## Pt₂STe (space group R3m), freestanding sheet, 4 ML
DFT (LDA) results
near-Fermi-level density of states (DOS, window half-width ≈ 0.2 eV): 0.521 states/eV per atom